Calculated properties

trigonal Mg₂SiO₄ (space group P3̄m1) (pressurized to 7.5 GPa) was studied in r2SCAN meta-GGA, where its H − H(Pnma) equals 69.25 meV per atom.